Relaxed structures from a DFT study of Al on Zn's site next to a vacancy of Zn in ZnSe (F-43m)

They can include metastable forms, forms that only their symmetry keeps from distorting, and reference structures, such as a clean host or a free molecule. Many lattices were held, and may come from another functional. Learned potentials proposed many of the starting structures, and made any amorphous part.

A supercell with the defect (1 Al, 108 Se and 106 Zn atoms, charge -1), relaxed in r2SCAN:
215
Lattice="0 16.9995 0 -16.9995 0 0 0 0 16.9995" pbc="T T T"
Al -16.943 0.036 0.036
Zn -11.331 0.004 0.004
Zn -5.659 0.02 0.02
Zn -14.227 2.784 0.032
Zn -8.501 2.835 0.009
Zn -11.365 5.641 0.023
Zn -5.648 5.664 0.006
Zn -14.186 8.475 0.019
Zn -8.503 8.492 0.006
Zn -2.835 8.483 0.004
Zn -11.34 11.332 0.006
Zn -5.66 11.336 0.004
Zn -0.001 11.315 0.007
Zn -14.148 14.16 0.038
Zn -8.499 14.171 0.005
Zn -2.786 2.94 0.117
Zn -0.087 5.615 0.077
Se -15.689 1.443 1.444
Se -9.921 1.42 1.42
Se -4.235 1.419 1.419
Se -12.791 4.236 1.421
Se -7.078 4.248 1.418
Se -15.585 7.062 1.421
Se -9.925 7.075 1.414
Se -4.242 7.075 1.424
Se -12.753 9.914 1.415
Se -7.079 9.917 1.416
Se -1.416 9.908 1.421
Se -15.585 12.745 1.419
Se -9.918 12.751 1.417
Se -4.235 12.764 1.414
Se -12.747 15.59 1.424
Se -7.083 15.587 1.417
Se -1.389 15.626 1.393
Se -1.313 4.161 1.518
Zn -14.226 0.031 2.785
Zn -8.501 0.009 2.835
Zn -11.368 2.832 2.833
Zn -5.639 2.841 2.841
Zn -2.762 5.597 2.767
Zn -8.502 5.66 2.833
Zn -11.341 8.49 2.838
Zn -5.656 8.488 2.828
Zn 0 8.463 2.838
Zn -14.164 11.322 2.845
Zn -8.498 11.331 2.834
Zn -2.826 11.33 2.835
Zn -11.335 14.168 2.84
Zn -5.657 14.179 2.837
Zn -2.785 0.118 2.941
Zn -14.242 5.603 2.921
Zn -16.965 14.184 2.852
Se -12.791 1.42 4.236
Se -7.078 1.418 4.248
Se -1.309 1.521 4.159
Se -15.675 4.153 4.154
Se -9.927 4.246 4.245
Se -4.226 4.249 4.248
Se -12.754 7.08 4.244
Se -7.081 7.08 4.249
Se -1.413 7.061 4.25
Se -15.586 9.911 4.249
Se -9.916 9.917 4.248
Se -4.246 9.916 4.248
Se -7.08 12.754 4.246
Se -1.414 12.767 4.237
Se -4.234 15.591 4.233
Se -12.754 12.754 4.252
Se -15.591 15.607 4.261
Se -9.92 15.589 4.251
Zn -11.365 0.022 5.641
Zn -0.086 0.079 5.614
Zn -2.76 2.768 5.596
Zn -14.242 2.92 5.604
Zn -16.923 5.593 5.594
Zn -5.644 5.649 5.649
Zn -2.815 8.476 5.647
Zn -5.648 0.006 5.664
Zn -8.502 2.833 5.66
Zn -11.35 5.665 5.666
Zn -14.168 8.486 5.667
Zn -8.498 8.494 5.665
Zn -11.337 11.333 5.664
Zn -5.66 11.332 5.661
Zn 0 11.334 5.657
Zn -14.179 14.184 5.654
Zn -8.5 14.173 5.664
Zn -2.831 14.185 5.666
Se -15.584 1.421 7.063
Se -9.924 1.414 7.075
Se -4.24 1.426 7.073
Se -12.754 4.244 7.081
Se -7.081 4.25 7.08
Se -1.413 4.25 7.061
Se -15.59 7.076 7.076
Se -9.916 7.082 7.082
Se -4.247 7.081 7.081
Se -12.75 9.917 7.083
Se -7.082 9.917 7.081
Se -1.417 9.917 7.076
Se -15.583 12.752 7.079
Se -9.916 12.752 7.082
Se -4.248 12.752 7.08
Se -12.752 15.587 7.08
Se -7.08 15.588 7.078
Se -1.411 15.589 7.081
Zn -14.185 0.019 8.476
Zn -8.502 0.006 8.492
Zn -2.834 0.004 8.483
Zn -11.34 2.837 8.49
Zn -5.655 2.828 8.488
Zn 0 2.837 8.463
Zn -2.815 5.647 8.476
Zn -14.168 5.667 8.486
Zn -8.498 5.665 8.494
Zn -16.996 8.488 8.488
Zn -11.333 8.497 8.497
Zn -5.663 8.492 8.493
Zn -14.171 11.332 8.496
Zn -8.5 11.33 8.496
Zn -2.83 11.33 8.494
Zn -11.338 14.174 8.494
Zn -5.666 14.17 8.496
Zn -0.004 14.175 8.489
Se -12.752 1.415 9.914
Se -7.078 1.417 9.917
Se -1.416 1.421 9.907
Se -15.586 4.249 9.912
Se -9.916 4.249 9.917
Se -4.246 4.249 9.916
Se -12.75 7.083 9.917
Se -7.082 7.082 9.916
Se -1.417 7.076 9.917
Se -15.585 9.917 9.917
Se -9.917 9.917 9.917
Se -4.249 9.916 9.915
Se -12.751 12.752 9.917
Se -7.083 12.751 9.916
Se -1.415 12.75 9.915
Se -15.58 15.585 9.91
Se -9.919 15.587 9.918
Se -4.25 15.586 9.915
Zn -11.34 0.005 11.332
Zn -5.66 0.004 11.336
Zn 0 0.007 11.315
Zn -14.164 2.845 11.322
Zn -8.498 2.833 11.331
Zn -2.826 2.835 11.331
Zn -11.337 5.663 11.333
Zn -5.66 5.66 11.332
Zn 0 5.657 11.334
Zn -14.171 8.496 11.333
Zn -8.5 8.496 11.33
Zn -2.83 8.494 11.33
Zn -11.337 11.334 11.334
Zn -5.665 11.331 11.331
Zn -0.002 11.332 11.332
Zn -14.169 14.171 11.327
Zn -8.5 14.17 11.331
Zn -2.841 14.161 11.322
Se -15.585 1.419 12.745
Se -1.415 9.916 12.75
Se -4.25 12.75 12.749
Se -1.418 15.585 12.74
Se -9.918 1.417 12.751
Se -4.235 1.414 12.763
Se -7.08 4.246 12.753
Se -1.414 4.237 12.767
Se -12.754 4.252 12.754
Se -15.583 7.08 12.752
Se -9.917 7.082 12.752
Se -4.248 7.08 12.752
Se -12.751 9.917 12.752
Se -7.083 9.916 12.75
Se -15.583 12.757 12.757
Se -9.918 12.751 12.751
Se -12.76 15.584 12.759
Se -7.082 15.585 12.75
Zn -14.149 0.038 14.161
Zn -8.499 0.004 14.171
Zn -11.336 2.839 14.169
Zn -5.658 2.837 14.179
Zn -16.965 2.851 14.184
Zn -14.179 5.654 14.184
Zn -8.5 5.663 14.173
Zn -2.832 5.666 14.185
Zn -11.338 8.493 14.175
Zn -5.667 8.496 14.17
Zn -0.004 8.49 14.174
Zn -14.169 11.327 14.171
Zn -8.501 11.33 14.17
Zn -2.842 11.322 14.161
Zn -11.334 14.168 14.169
Zn -5.669 14.163 14.164
Zn -0.034 14.15 14.151
Zn -2.828 16.986 14.173
Se -12.748 1.424 15.59
Se -7.084 1.417 15.587
Se -1.389 1.393 15.626
Se -4.234 4.233 15.59
Se -15.592 4.261 15.608
Se -9.921 4.251 15.589
Se -12.753 7.08 15.587
Se -7.08 7.079 15.587
Se -1.412 7.082 15.588
Se -15.581 9.91 15.586
Se -9.92 9.918 15.587
Se -4.251 9.916 15.585
Se -1.418 12.74 15.585
Se -12.76 12.759 15.584
Se -7.083 12.751 15.585
Se -15.608 15.597 15.597
Se -9.916 15.584 15.583
Se -4.255 15.586 15.586
Zn -2.828 14.174 16.987
